Calculated properties

With PBEsol+SOC, we obtain for MnAuO₂ (space group C2/m) (same cell size and shape as AgMnO₂) a mean density of states in a window of roughly ±0.2 eV centred on EF of 0.154 states/eV per atom, a largest local spin magnetic moment μ_spin of 3.601 μ_B and a maximum on-site orbital magnetic moment (absolute value) of 0.006 μ_B.
Calculations on ScYO₃ (space group P2₁/m) with evGW0@r2SCAN yield a theoretical min. direct gap of 6.052 eV.
With GFN1-xTB (tight binding), we obtain for wurtzite BP (space group P6₃mc) (+0.8% [112̄0] uniaxial strain) a lowest zone-center optical phonon frequency (negative if imaginary) of 191.2 cm^-1.
Calculations on AlGa₂PSb₂ (space group P3m1) (-1% (101̄0) biaxial strain) with PET-OMat-S (machine-learned potential) yield a mean atomic volume of 27 Å3/atom.
Calculations on Nb₃TaN₄O₄ (space group Cm) with r²SCAN yield a formation energy from the elements of -2.0 eV/atom.
Calculations on NaBO2 (space group C2/c) (on the lattice of AgBO2) with rVV10 (remark: without LO-TO splitting) yield a highest Γ-point phonon frequency of 1185 cm^-1.
Calculations on TaAu (space group P4/nmm) with rev-vdW-DF2 yield a theoretical VBM–CBM gap of 0.0 eV.
With r²SCAN, we obtain for Zn₂CdMgTeSe₃ (space group Cm) ([010]–[001] shear strain: +1.5%) a lowest zone-center optical phonon frequency (negative if imaginary) of 56.35 cm^-1, an average electronic part of the relative permittivity of 6.123 and an orientationally averaged refractive index in the long-wavelength limit of 2.474.